Simulation summary

BaPbCl4 (P4/mmm), (101) surface, 16.3 Å film by LDA => ionization potential (IP) 7.21 eV
Fe2Te3Se (Pm), Ru substituting for Fe (next to 2 Se and 4 Te), 1 in 8 by r2SCAN => calculated widest DOS gap near the Fermi level EF 0.380 eV, calculated HOMO-LUMO gap 0.380 eV
(11-20) MoZnInF₆ surface (#149), 5.5 Å thick film by LDA => electron affinity 3.52 eV
ScGe₂ (#63) by r2SCAN+SOC => N(E) within ~0.2 eV of EF 0.378 states/eV per atom
AcZnPO (R-3m), Lu substituting for Ac, 1 in 8 by r2SCAN+rVV10 => calculated widest DOS gap near the Fermi level EF 1.321 eV, calculated HOMO-LUMO gap 1.321 eV
Au₄In₃Sn₂Sb (#156) by PBEsol => N(E) within ~0.4 eV of EF 0.381 states/eV per atom
Sb₄CuNiC₂S₄ (#8) by HSE06 => N(E) within ~0.4 eV of EF 0.165 states/eV per atom
Sn₂Ge₃ (#8), neutral V_Ge center (next to 3 Ge and 1 Sn), supercell of 30 atoms by PBEsol (remark: doubtful: a label or description may not fit the structure that was computed) => N(E) within ~0.4 eV of EF 0.250 states/eV per atom
alpha-Pt₂Si, Ag_Si center, 1/8 substitution by HSE06 => N(E) within ~0.4 eV of EF 0.183 states/eV per atom
Co₃Pt₂Ni₄ (#12) by PBEsol => aggregate compressional wave velocity VP 5.505 km/s, vt (polycrystal) 2.921 km/s, elastic-constant Debye temperature TD 429.7 K
Rh₂Ni₂AsP (#99), neutral Rh_As center, 24-atom supercell, referenced to the pure elements by HSE06 (remark: doubtful: it includes the strain energy of another functional's geometry) => formation energy 3.94 eV
Y₈As₃Te₄Se (#166), Zr_Y center (next to 3 As and 3 Te), 1/16 substitution by PBEsol => N(E) within ~0.4 eV of EF 0.396 states/eV per atom
Mg2YAu (F-43m), Ca substituting for Y, 1 in 8 by HSE06 (remark: doubtful: it includes the strain energy of another functional's geometry) => ΔE_sub 0.74 eV
ScMoB2 (Amm2), neutral B vacancy (8-fold site), 28-atom cell by r2SCAN => N(E) within ~0.4 eV of EF 0.446 states/eV per atom
NbVO₅ (#62) by HSE06 (remark: doubtful: it includes the strain energy of another functional's geometry) => enthalpy of formation -2.67 eV atom⁻¹
InCr₄CoSe₈ (#216), neutral Co_Se center (next to 1 Co and 3 Cr), supercell of 28 atoms by PBEsol (remark: doubtful) => N(E) within ~0.4 eV of EF 0.482 states/eV per atom, spin polarization ratio near the Fermi energy 76.43 %, total magnetization of the cell 18.61 μ_B, maximum spin magnetic moment on a single atom 2.948 μ_B
Ga₆As₅Sb (#8) by MACE-MPA-0 (machine-learned potential) => volume per atom 24.7 Å^3/atom
Rh2Pd (I4/mmm) by r2SCAN => lattice parameter along the a axis 2.714 angstrom, lattice parameter c 11.51 angstrom
V3Mn (Fm-3m), (110) surface, 8.2 Å film by PBEsol => work function φ 4.77 eV
(311) CaF2-type NiSi₂ surface, 4.9 Å thick film by r2SCAN => work function φ 4.88 eV [measured: NiSi2 (Fm-3m): work function 5.03 eV]
cubic MgZrF₆, vanadium replacing Zr, 1/4 substitution by HSE06 (remark: doubtful) => calculated widest DOS gap near the Fermi level EF 3.475 eV
TiPt7 (C2/m), Ta substituting for Ti, 1 in 4 by PBEsol => ΔE_sub 0.57 eV
Ba₂Y₂LiCuSe₆ (#6) by PBEsol => enthalpy of formation -1.72 eV atom⁻¹
(110) LaNb₂O₆ surface (#12), 11.0 Å thick film by BEEF-vdW => work function φ 3.62 eV